Computed values

Task: estimate the HSE06 with spin–orbit coupling result for the ZnCdSe (Zn fraction 0.5625)/Zn0.625Cd0.3125Mg0.0625Se heterojunction (substrate: Zn0.625Cd0.375Se(001)).
Answer: conduction band offset (second layer relative to the first layer) 0.118 eV, valence band offset (first layer relative to the second layer) 0.0602 eV, computed energy gap of the first layer 1.80 eV and computed energy gap of the second layer 1.98 eV

Task: estimate the r²SCAN+rVV10 with HSE06 band edges result for the tetragonal Na2HgO2(001)/triclinic HfZrO4(001) [baddeleyite (001)] heterojunction.
Answer: valence band offset (film relative to the substrate) 1.30 eV and conduction band offset (film relative to the substrate) -1.28 eV

Task: estimate the r²SCAN+rVV10 with HSE06 band edges result for the fcc Ni(100)/orthorhombic ScAlO3(100) interface (remark: this method failed a lab check: a barrier's change between two metals on one substrate).
Answer: n-type Schottky barrier 2.40 eV and p-type Schottky barrier 4.14 eV

Q: What does r²SCAN+rVV10 give for P63mc ZnO(0001)B on P63/mmc WS2(0001), fit 2?
A: The interface separation energy is 0.624 J/m², the shortest interatomic distance across the interface is 2.63 Å and the interface dipole potential is 0.194 eV.

Task: estimate the r²SCAN+rVV10 with HSE06 band edges result for P42/mnm NiF2(110) on P42/mnm MgF2(110).
Answer: valence band offset (film relative to the substrate) 2.12 eV and conduction band offset (film relative to the substrate) -1.53 eV

Q: What does r²SCAN+rVV10 give for cubic ScAs(100)/cubic BaO(100)?
A: The shortest interatomic distance across the interface is 2.13 Å and the interface dipole potential is 3.48 eV.

Task: estimate the r²SCAN+rVV10 result for F-43m BAs(100) on Pnnm CaBr2(100).
Answer: interface separation energy 0.855 J/m², shortest interatomic distance across the interface 2.09 Å and interface dipole potential -0.284 eV

Task: estimate the r²SCAN+rVV10 result for Im-3m Ta(110) on C2/c Y2MoO6(010).
Answer: shortest interatomic distance across the interface 1.95 Å and interface dipole potential 0.137 eV